Simulation summary

Al2InP3 (100) surface [Cmc21, #36], film 17.9 angstroms in thickness; MACE-MPA-0 (machine-learned potential); surface energy σ: 0.7 J/m²
In2AlN3 [Cmc21], neutral Al vacancy, 24-atom cell, from the pure elements; r²SCAN (remark: doubtful: it includes the strain energy of another functional's geometry); ΔEf: 8.9 eV
Ni6AuCu2Sn3 [P-3m1], (10-10) surface, 10.9 Å film; PBE; N(E) within ~0.2 eV of EF: 0.620 states/eV per atom
VZrF6 [I4/mmm, #139], Ti substituting for vanadium, on 1 of 4 sublattice sites; PBEsol; a-axis lattice constant: 5.719 Å; unit-cell parameter c: 8.098 Å; average distance from the dopant site to its 6 nearest neighbors: 2.023 Å; volumetric strain based on volume per atom: 0.553 %
C15 BiAu2; revPBE; N(E) within ~0.4 eV of EF: 0.275 states/eV per atom
Ge3Si [P3m1, #156], Ga substituting for Si (site 1 of 2), on 1 of 8 sublattice sites; PBEsol; calculated gap between the highest occupied and lowest unoccupied levels: 0.000 eV
Sn2S3Se [C2/m, #12]; LDA; harmonic mean of the directional hole effective masses: 0.435 m_e
Ga3AlN4 [P-43m]; PBE; calculated largest eigenvalue gap in the neighborhood of the Fermi level: 2.148 eV; calculated gap between the highest occupied and lowest unoccupied levels: 2.148 eV; vs lab value: Al0.25Ga0.75N (alloy, amorphous): optical gap = 4.1 eV (film, from transmission cutoff near 300 nm, UV-visible transmission)